formula & space group & method & remark & highest zone-center phonon frequency [cm⁻¹] \\
\hline
Ni2AuIn4 & R-3m & SevenNet-0 (machine-learned potential) & without LO-TO splitting & 177 \\